Task: estimate the DFT-PBEsol result for the CeRhPb (10-10) surface (space group No. 189) (film 13.1 angstroms in thickness).
Answer: avg. NN distance r_NN 2.816 Å, slab thickness between the outermost nuclei 11.40 Å and shortest interatomic distance 2.724 Å

Q: What does r²SCAN+SOC give for Na incorporated on the Sr sublattice (site 2 of 2) in Sr4RuGaO8 (space group No. 65) (25% Na doping) (remark: not the ground state)?
A: The total spin magnetic moment of the cell is 1.992 μB, the max. atomic spin moment m_s is 1.446 μB and the maximum on-site orbital magnetic moment (absolute value) is 0.128 μB.

Q: What does MACE-MPA-0+D3(BJ) (machine-learned potential) give for La3CuO6 (space group P2/m)?
A: The ΔE_f is -2.96 eV per atom.

Task: estimate the BEEF-vdW result for the IrNi4Zn5 (110) surface (space group No. 123) (film 8.3 angstroms in thickness).
Answer: vacuum work function 4.89 eV

Task: estimate the HSEsol result for a neutral F vacancy (site 2 of 2) in NaNiF3 (space group Cmcm) (30-atom cell) (remark: not the ground state).
Answer: calculated max. energy gap near E_F 2.288 eV, calculated gap between the highest occupied and lowest unoccupied levels 2.288 eV, total spin magnetic moment of the cell 11 μB and max. atomic spin moment m_s 1.781 μB

Task: estimate the DFT-r2SCAN result for VIrRhCo (space group No. 10).
Answer: K_0 298 GPa

Q: What does DFT-HSE06 give for MnCuGa (space group No. 194)?
A: The total spin magnetic moment of the cell is 45.45 μB and the max. atomic spin moment m_s is 3.997 μB.

Task: estimate the DFT-r2SCAN result for YTi2Ru3 (space group No. 123).
Answer: density of states within about 0.2 eV of the Fermi energy 0.345 states/eV per atom

Q: What does AM05 give for neutral N in an interstitial position in VHf2TaC4 (space group No. 166) (32-atom simulation cell)?
A: The density of states within about 0.4 eV of the Fermi energy is 0.327 states/eV per atom.

Task: estimate the DFT-HSE06 result for the (110) surface of Mg2ZnS2Se (space group Cmc21) (18.0 Å film).
Answer: electron affinity 3.12 eV

Q: What does OFR2 give for ordered HfCuSn0.5Si0.5As (space group No. 115)?
A: The density of states within about 0.4 eV of the Fermi energy is 0.195 states/eV per atom.

Task: estimate the DFT-r2SCAN result for a neutral Ga vacancy in Cu2MnGaSe4 (space group No. 121) (pure-element reservoirs, 32-atom supercell).
Answer: ΔE_f 3.15 eV

Q: What does DFT-PBEsol give for a neutral Co vacancy (6-fold site) in Ti4Co7Ge6 (space group No. 229) (34-atom simulation cell)?
A: The density of states within about 0.4 eV of the Fermi energy is 0.816 states/eV per atom.

Q: What does DFT-HSE06 give for a neutral In vacancy in ZrIn2Ga (space group No. 123) (32-atom simulation cell)?
A: The density of states within about 0.4 eV of the Fermi energy is 0.395 states/eV per atom.

Task: estimate the MS-PBEl result for Ti2AgAl3 (space group R-3m).
Answer: density of states within about 0.4 eV of the Fermi energy 0.586 states/eV per atom and electron spin polarization in an energy window around E_F -29.92 %

Q: What does DFT-HSE06 give for NaBa3RuO6 (space group R-3c) (remark: not the ground state)?
A: The calculated max. energy gap near E_F is 2.490 eV, the calculated gap between the highest occupied and lowest unoccupied levels is 2.490 eV and the max. atomic spin moment m_s is 1.873 μB.

Task: estimate the DFT-r2SCAN result for Mg3La3PdAu2 (space group No. 189).
Answer: density of states within about 0.2 eV of the Fermi energy 0.836 states/eV per atom

Task: estimate the GAM result for the (11-20) surface of BaZn2Al (space group R-3m) (4.4 Å film) (remark: doubtful: it includes the strain energy of another functional's geometry).
Answer: surface formation energy 0.65 J/m2

Q: What does MS0 give for the (11-20) surface of MgHg2Zn2Te5 (space group R3m) (8.9 Å film)?
A: The electron affinity is 3.89 eV.

Q: What does DFT-r2SCAN give for Sn incorporated on the Bi sublattice in Y2BiO2 (space group No. 139) (1/5 substitution)?
A: The unit-cell edge length a is 3.853 Å, the c is 13.63 Å, the mean dopant–neighbour distance over the 20 closest atoms is 3.750 Å and the ΔV_atom/V_atom is 0.206 %.

Q: What does DFT-r2SCAN give for Nb incorporated on the Mo sublattice in Na2MoO4 (space group No. 70) (1/4 substitution)?
A: The substitutional energy is 1.10 eV.

Task: estimate the DFT-PBEsol result for the Zr2Pd4ZnAl (10-10) surface (space group No. 164) (film 7.4 angstroms in thickness).
Answer: density of states within about 0.2 eV of the Fermi energy 0.581 states/eV per atom

Q: What does DFT-PBEsol give for Se incorporated on the Cu sublattice (site 1 of 2) in luzonite Cu3AsS4 (1/12 substitution)?
A: The density of states within about 0.4 eV of the Fermi energy is 0.430 states/eV per atom.

Q: What does DFT-PBEsol give for the Hf4IrAu (110) surface (space group No. 123) (film 4.6 angstroms in thickness)?
A: The density of states within about 0.2 eV of the Fermi energy is 1.093 states/eV per atom.